GGA-PBEsol run on Ir2Pt (space group Cmcm), Co substituting for Pt, 1 in 12 finished: substitution energy E_sub = -0.1 eV
r²SCAN run on MgHg2Zn5S8 (space group P3m1), Sb substituting for Zn (site 4 of 5), 1 in 15 finished: substitution energy E_sub = 3.4 eV
LDA run on Bi2Ti4O11 (space group P-1), P substituting for O (site 5 of 6), 1 in 22 (remark: doubtful: it includes the strain energy of another functional's geometry) finished: substitution energy E_sub = 7.5 eV
r2SCAN+rVV10 run on SrTi4O8 (space group R-3m), Hf substituting for Ti (Hf_Ti) (site 1 of 2), 1 of 8 replaced finished: substitution energy E_sub = -0.4 eV
r²SCAN run on NbTi5C6 (space group P2/m), N substituting for C (site 2 of 4), 1 in 24 finished: substitution energy E_sub = -2.0 eV
r²SCAN run on BaBr2F8 (space group I-4), S substituting for F (site 2 of 4), 1 in 32 finished: substitution energy E_sub = 3.7 eV
GGA-PBEsol run on EuRhAl4Si2 (space group P4/mmm), Ir substituting for Rh (Ir_Rh), 1 of 4 replaced finished: substitution energy E_sub = 0.0 eV
HSE06 run on Mg2Cd2STe3 (space group P1), As substituting for Te (As_Te) (next to 3 Cd and 1 Mg), 1 of 12 replaced (remark: doubtful: it includes the strain energy of another functional's geometry) finished: substitution energy E_sub = 2.1 eV